Within r2SCAN+rVV10, AgBrCl2 [R-3m] is found to have a nearest neighbours (Br–Cl) of 2.42 Å and a nearest neighbours (Ag–Cl) of 2.71 Å.

Within DFT (r2SCAN), Nb9Te2S3 [P2_1/m] is found to have a nearest neighbours (Nb–S) of 2.47 Å, a nearest neighbours (Nb–Nb) of 2.84 Å and a nearest neighbours (Nb–Te) of 2.86 Å.

Within DFT (r2SCAN), Cu6As [R-3m] is found to have a nearest neighbours (Cu–Cu) of 2.38 Å and a nearest neighbours (Cu–As) of 2.52 Å.

Within DFT (r2SCAN), Ca3Ru4Ge4 [I-43m] is found to have a nearest neighbours (Ru–Ge) of 2.39 Å and a nearest neighbours (Ca–Ge) of 3.10 Å.